{"formula": "tetragonal Ag2 Be1 S4 Sn1", "sg": "I-4", "case": "vanadium dopant on a Sn site, sublattice concentration 1/4", "xc": "LDA+U", "total magnetization of the cell [Bohr magnetons]": 1.001, "maximum local spin moment [Bohr magnetons]": 1.261}
{"formula": "tetragonal F6 Mn1 Na1 Rb2", "sg": "I4/mmm", "case": "Co_Mn defect, sublattice concentration 1/4", "xc": "DFT-r2SCAN", "remark": "doubtful: the moment doesn't fit the electron count, so bands are partly filled on this k-mesh", "total magnetization of the cell [Bohr magnetons]": 15.19, "maximum local spin moment [Bohr magnetons]": 3.348}
{"formula": "clinopyroxene CaZnGe2O6", "sg": "C2/c", "case": "In substituting for Ge, 1 in 8", "xc": "r2SCAN+D3(BJ)", "total magnetization of the cell [Bohr magnetons]": 1, "maximum local spin moment [Bohr magnetons]": 0.381}
{"formula": "TiMn2S6", "sg": "P-3m1", "case": "neutral S vacancy (site 2 of 3), 36-atom cell", "xc": "DFT-r2SCAN", "total magnetization of the cell [Bohr magnetons]": 26, "maximum local spin moment [Bohr magnetons]": 3.551}
{"formula": "trigonal Cu1 F6 Rh1", "sg": "P-31c", "case": "O_F defect, x_O = 2.78%", "xc": "AM05", "total magnetization of the cell [Bohr magnetons]": 12.99, "maximum local spin moment [Bohr magnetons]": 0.865}
{"formula": "tetragonal Al1 H1 O3 Sr2", "sg": "I4mm", "case": "V_Al^{0} defect, supercell size: 35 atoms", "xc": "DFT (LDA)", "remark": "doubtful: the moment doesn't fit the electron count, so bands are partly filled on this k-mesh", "total magnetization of the cell [Bohr magnetons]": 2.85, "maximum local spin moment [Bohr magnetons]": 0.390}
{"formula": "LiBaBO3", "sg": "P21/c", "case": "Pb substituting for Li, 1 in 4", "xc": "DFT-r2SCAN", "total magnetization of the cell [Bohr magnetons]": 1, "maximum local spin moment [Bohr magnetons]": 0.140}
{"formula": "wurtzite CdTe", "sg": "P6_3mc", "case": "Mn_Cd defect, sublattice concentration 1/18", "xc": "DFT-r2SCAN", "total magnetization of the cell [Bohr magnetons]": 5, "maximum local spin moment [Bohr magnetons]": 4.527}
{"formula": "rhombohedral Na1 S2 Sc1", "sg": "R-3m", "case": "As_S defect, sublattice concentration 1/14", "xc": "AM05", "remark": "doubtful: the moment doesn't fit the electron count, so bands are partly filled on this k-mesh", "total magnetization of the cell [Bohr magnetons]": 0.556, "maximum local spin moment [Bohr magnetons]": 0.144}
{"formula": "antifluorite Mg2Ge", "sg": "Fm-3m", "case": "P substituting for Mg, 1 in 16", "xc": "DFT-HSE06", "remark": "doubtful", "total magnetization of the cell [Bohr magnetons]": 0.250, "maximum local spin moment [Bohr magnetons]": 0.004}
{"formula": "trigonal Cd2 Mg3 Se6 Zn1", "sg": "P3m1", "case": "V_Cd^{0} defect (site 2 of 2), supercell size: 48 atoms", "xc": "r2SCAN+D3(BJ)-ATM", "remark": "doubtful: the moment doesn't fit the electron count, so bands are partly filled on this k-mesh", "total magnetization of the cell [Bohr magnetons]": 0.982, "maximum local spin moment [Bohr magnetons]": 0.240}
{"formula": "alpha-quartz GeO2", "case": "Bi_Ge defect, sublattice concentration 1/9", "xc": "DFT-r2SCAN", "total magnetization of the cell [Bohr magnetons]": 1, "maximum local spin moment [Bohr magnetons]": 0.262}
{"formula": "Sc2In3N5", "sg": "R3m", "case": "neutral Sc vacancy (site 2 of 2), 30-atom cell", "xc": "DFT-PBEsol", "total magnetization of the cell [Bohr magnetons]": 3, "maximum local spin moment [Bohr magnetons]": 0.642}
{"formula": "cubic Al7 Cr1", "sg": "Fm-3m", "case": "N_i^{0} defect, supercell size: 32 atoms", "xc": "DFT-r2SCAN", "remark": "doubtful", "total magnetization of the cell [Bohr magnetons]": 13.47}
{"formula": "rhombohedral As3 Cd2 K1 Mg2", "sg": "R-3m", "case": "V_As^{0} defect (4-fold site), supercell size: 32 atoms", "xc": "DFT-PBEsol", "remark": "doubtful: the moment doesn't fit the electron count, so bands are partly filled on this k-mesh", "total magnetization of the cell [Bohr magnetons]": 0.556, "maximum local spin moment [Bohr magnetons]": 0.043}
{"formula": "2H-CuAlO2", "sg": "P6_3/mmc", "case": "Co_Cu defect, sublattice concentration 1/8", "xc": "TASK", "total magnetization of the cell [Bohr magnetons]": 2, "maximum local spin moment [Bohr magnetons]": 2.158}